Calculated properties

HfFeAl (Cmcm)
functional: DFT (r2SCAN)
total magnetic moment per atom: 0.00 μB per atom

PrMgPb (I4/mmm)
functional: DFT (r2SCAN)
remark: 4f moments left out
total magnetic moment per atom: 0.00 μB per atom

RuTaO4 (Cmmm)
functional: DFT (r2SCAN)
remark: the magnetic order is undecided
total magnetic moment per atom: 0.17 μB per atom

Sr2GaSbO6 (I4/m)
functional: hybrid DFT (HSE06)
total magnetic moment per atom: 0.00 μB per atom

Cu2CdSiTe2S2 (C2)
functional: DFT (r2SCAN)
total magnetic moment per atom: 0.00 μB per atom

magnesite (MgCO3)
functional: DFT (r2SCAN)
total magnetic moment per atom: 0.00 μB per atom

Mg5Pd6Ag4Si16 (F-43m)
functional: DFT (r2SCAN)
total magnetic moment per atom: 0.00 μB per atom

As2Se2S (C2/m)
functional: r²SCAN+rVV10
total magnetic moment per atom: 0.00 μB per atom

Ge4SiSe6 (Cc)
functional: r²SCAN+rVV10
total magnetic moment per atom: 0.00 μB per atom

Ba2GdRuO6 (Fm-3m)
functional: DFT (r2SCAN)
total magnetic moment per atom: 0.00 μB per atom

HgCd3O4 (Pmn21)
functional: DFT (r2SCAN)
total magnetic moment per atom: 0.00 μB per atom

YAgF4 (P4/mmm)
functional: PBE0
total magnetic moment per atom: 0.00 μB per atom

Ba2MnS3 (Pnma)
functional: DFT (r2SCAN)
total magnetic moment per atom: 0.00 μB per atom

Ti3VO8 (C222)
functional: r²SCAN+U
remark: the magnetic order is undecided
total magnetic moment per atom: 0.08 μB per atom

GaAl3As4 (P-43m)
functional: HSEsol
total magnetic moment per atom: 0.00 μB per atom

TaFeP (Pnma)
functional: r²SCAN+rVV10
total magnetic moment per atom: 0.00 μB per atom

ZrFeCo (Imma)
functional: DFT (r2SCAN)
total magnetic moment per atom: 0.93 μB per atom

ZrTaB4 (P6/mmm)
functional: DFT (r2SCAN)
total magnetic moment per atom: 0.00 μB per atom

Y3Pd2Au3 (P-62m)
functional: DFT (r2SCAN)
total magnetic moment per atom: 0.00 μB per atom

In3SbTe2 (I4/mmm)
functional: r²SCAN+rVV10
total magnetic moment per atom: 0.00 μB per atom

Y2Sn3Sb (I41/amd)
functional: r²SCAN+rVV10
total magnetic moment per atom: 0.00 μB per atom

LaPdSb (P63/mmc)
functional: r²SCAN+rVV10
total magnetic moment per atom: 0.00 μB per atom

hexagonal GaTe (P63/mmc)
functional: r²SCAN+rVV10
total magnetic moment per atom: 0.00 μB per atom

Hf3Ga2 (P4/mbm)
functional: DFT (PBEsol)
total magnetic moment per atom: 0.00 μB per atom

CeOBr2 (P63/mmc)
functional: HSE06+D3
total magnetic moment per atom: 0.00 μB per atom

AgGa2AsSe2 (I-4m2)
functional: DFT (r2SCAN)
total magnetic moment per atom: 0.00 μB per atom

CaGa6Te10 (C2)
functional: r²SCAN+rVV10
total magnetic moment per atom: 0.00 μB per atom

Ag2CdSiS4 (I-4)
functional: DFT (r2SCAN)
total magnetic moment per atom: 0.00 μB per atom

Ca2InPN4 (P21)
functional: DFT (r2SCAN)
total magnetic moment per atom: 0.00 μB per atom

Ba12Ga3O5 (Ia-3d)
functional: HSE06+D3
total magnetic moment per atom: 0.00 μB per atom

Sc2BiTe (P63/mmc)
functional: r²SCAN+rVV10
total magnetic moment per atom: 0.00 μB per atom

BaTeO3 (P21/m)
functional: B3LYP
total magnetic moment per atom: 0.00 μB per atom